First-principles data

## MgZn2Se3 (space group I-4m2)
LDA results
direction-averaged hole mass m_h (harmonic mean): 0.281 m0

## PdK2Te2 (space group Cmc21, orthorhombic)
PBEsol results
volume per atom: 32.7 Å3/atom

## SnPt5P (space group P4/mmm, tetragonal), neutral vacancy on the platinum sublattice (V_{Pt}) (11-fold site), 28-atom cell, from the pure elements
r2SCAN results
formation energy: 0.48 eV

## RhTi2Sr3O9 (space group P-3m1, trigonal), iron on the titanium site (Fe_{Ti}), 1 in 6
v2-sregTM results
remark: doubtful: the result may owe much to the strain of another method's geometry
electronic density of states near the Fermi level (within about 0.4 eV): 0.260 states/eV per atom
spin polarisation in the vicinity of the Fermi level: -50.03 %
total spin magnetic moment of the cell: 4.982 μB
maximum local spin moment: 1.930 μB

## MoWNb(001) surface (space group C2/m, monoclinic), 9.0 Å film
PBEsol results
electronic density of states near the Fermi level (within about 0.2 eV): 0.836 states/eV per atom

## CdAl2Ir21 (space group Immm, orthorhombic)
PET-MAD-S 1.6 (machine-learned potential) results
bulk elastic modulus: 256 GPa

## Sc8P3Te3S (space group R-3m, rhombohedral), neutral sulfur interstitial (S_{i}), 30-atom cell
HSE06 results
electronic density of states near the Fermi level (within about 0.4 eV): 0.363 states/eV per atom

## CoFeLaAsN (space group Cmc21, orthorhombic)
optPBE-vdW results
net magnetic moment μ: 0.15 μB per atom

## B8 aluminum arsenide, cobalt on the aluminum site (Co_{Al}), 1 in 18
r2SCAN results
energy of substitution: 0.99 eV

## PdMo2Hf3(010) surface (space group Cmmm, orthorhombic), 13.7 Å film
HISS results
electronic density of states near the Fermi level (within about 0.2 eV): 0.642 states/eV per atom

## In3AuZr4 (space group P4/mmm, tetragonal), neutral vacancy on the indium sublattice (V_{In}) (site 1 of 2), 32-atom cell
HSE06 results
electronic density of states near the Fermi level (within about 0.4 eV): 0.569 states/eV per atom

## TiNbMo6 (space group P4/mmm), neutral Ti vacancy, 32-atom cell, from the pure elements
HSE06 results
remark: doubtful: it includes the strain energy of another functional's geometry
formation energy: 4.55 eV

## Ga5InN5Sb (space group P3m1, trigonal), neutral vacancy on the gallium sublattice (V_{Ga}) (site 2 of 5), 36-atom cell
r2SCAN results
average displacement of first-nearest-neighbor atoms away from the defect site: -0.001 Å
largest displacement of a host atom: 0.075 Å

## Sn2Ti3N5(100) surface (space group C2/m, monoclinic), 5.0 Å film
HSE06 results
workfunction: 3.74 eV

## Sc3Sb2Te (space group P63/mmc, hexagonal), neutral tellurium interstitial (Te_{i}), 48-atom cell
AM05 results
electronic density of states near the Fermi level (within about 0.4 eV): 0.431 states/eV per atom

## Bi8AuNi3(0001) surface (space group R-3, rhombohedral), 7.5 Å film
PBEsol results
remark: doubtful: the cells may differ in a second way, such as a distortion that only some of them made, so their differences needn't come from the stated change
workfunction: 4.21 eV

## alpha-nickel molybdate, iron on the nickel site (Fe_{Ni}) (site 2 of 2), 1 in 4
OFR2 results
total spin magnetic moment of the cell: 10 μB
maximum local spin moment: 3.564 μB

## InPt3 (space group P63/mmc, hexagonal), neutral vacancy on the platinum sublattice (V_{Pt}), 24-atom cell, In-rich
PET-OMat-S (machine-learned potential) results
formation energy: 0.38 eV

## Cd5S4Se (space group I-4), (100) surface, 4.6 Å film
HSE06 results
mean distance to the closest neighbouring atom: 2.421 Å
extent of the slab's atomic coordinates along the surface normal: 3.919 Å
shortest interatomic contact: 2.352 Å

## Sn2SSe3 (space group Pmn21), sheet, 1 layer
rev-vdW-DF2 results
remark: doubtful
valence band maximum below the vacuum level: 6.17 eV

## CuFe2Hf3(110) surface (space group P4/mmm, tetragonal), 4.4 Å film
PBEsol results
surface energy per unit area: 1.96 J m⁻²

## Pt2V2SSe7 (space group Pm, monoclinic), neutral vacancy on the selenium sublattice (v_{Se}) (site 6 of 7), 24-atom cell, from the pure elements
PET-OMat-S (machine-learned potential) results
remark: doubtful: it includes the strain energy of another functional's geometry
formation energy: 0.66 eV

## ZnCuTe2(11-20) surface (space group P3m1, trigonal), 6.2 Å film
r2SCAN+rVV10 results
workfunction: 5.48 eV

## GaNi2V (space group P4/mmm, tetragonal)
PET-OMat-S (machine-learned potential) results
bulk elastic modulus: 174 GPa

## Al2WV3C2 (space group P3m1, trigonal), neutral vacancy on the tungsten sublattice (v_{W}), 32-atom cell, from the pure elements
LDA results
remark: doubtful: it includes the strain energy of another functional's geometry
formation energy: 2.41 eV

## Ta15GeCo8 (space group Imm2, orthorhombic)
HSE06 results
remark: doubtful: the average over energy may be far from the value at the Fermi level itself, and can even change the other way
electronic density of states near the Fermi level (within about 0.4 eV): 0.632 states/eV per atom

## Ag2CaLi2As2(10-11) surface (space group R-3m, rhombohedral), 7.5 Å film
HISS results
remark: doubtful: it includes the strain energy of another functional's geometry
surface energy per unit area: 0.76 J m⁻²

## In4N2PSb (space group P1, triclinic)
PET-MAD-S 1.6 (machine-learned potential) results
volume per atom: 22.1 Å3/atom

## Zr4Se3Te5 (space group Pm, monoclinic), atomically thin sheet, 2 layers
LDA results
workfunction: 5.16 eV

## AlGaPdRu (space group Pmmm, orthorhombic), cadmium on the gallium site (Cd_{Ga}), 1 in 8
r2SCAN results
a-axis lattice constant: 3.103 Å
lattice parameter b: 4.225 Å
unit-cell parameter c: 4.227 Å
⟨d⟩ from the doped site to its 8 NNs: 2.696 Å
ΔV_atom/V_atom: 1.292 %

## VTa3Hf2C6 (space group C2/m, monoclinic)
SOGGA results
electronic density of states near the Fermi level (within about 0.4 eV): 0.327 states/eV per atom

## Cs2NaMnH6 (space group P-3m1), neutral Cs vacancy, 30-atom cell
AM05 results
total spin magnetic moment of the cell: 7 μB
maximum local spin moment: 2.256 μB